Computed values

We ran r²SCAN+rVV10 on the reaction Ti-O + NH3 → Ti-NH2 + H-O of one molecule with one Ti-O bond in SrTiO₃ in non-crystalline form (at one 1.77 Å bond picked for a low transition state, with the attacked Ti bonded to 5 O, and the leaving O to 1 Ti and 3 Sr at angles of 91°, 100° and 147° to the bond, at the transition state) (remark: a learned potential made the glass; other bonds change too; the attacked bond doesn't fully break) and found that its Bader charge on the attacked Ti atom is 2.23 e, its Bader charge on the leaving O atom is -1.35 e, its partial charge (Bader) on the molecule's N is -1.41 e and its q_Bader(transferred H) is 0.52 e.
When Si-O scission of Si(C(CH₃)₃)(OH)₂-OSiH₃ by HF, aqueous phase, low-k or silane-monolayer cluster model (explicit solvation by 3 further H2O, 1 mol dm⁻³ etchant, associative mechanism as an alternative to the lowest route found) is calculated with PBE0-D3(BJ)/SMD//B3LYP-D4 (remark: this method missed its lab check), the largest free energy barrier at 25 °C measured from the reactants or any preceding minimum is 87.0 kJ mol⁻¹.
We ran RPBE//r²SCAN+rVV10 on the reaction GaH(g) → GaH* (adsorption of a growth species) on bare InN(101̄0) surface (lateral cell area of 1.61 nm²) (remark: not checked against measurements) and found that its energy change on adsorption ΔE is -2.22 eV.
We ran TASK on a Si dangling bond (backed by two Si and one Ge, a model of the Pb1 centre) with added O near the interface of SiO2 on Si0.75Ge0.25(001) strained to Si (1.0 Å into the Si0.75Ge0.25 from interface 1) (remark: one site in one model; one charge is only metastable; a lower structure may be missing; the passivant also bonds to other atoms; its rebonding leaves an atom further out short of a bond; its depth differs with its charge; the same calculation in HSE06 missed its lab check) and found that its energy of the +1/0 transition level relative to the valence-band edge of Si₀.₇₅Ge₀.₂₅ is -0.29 eV.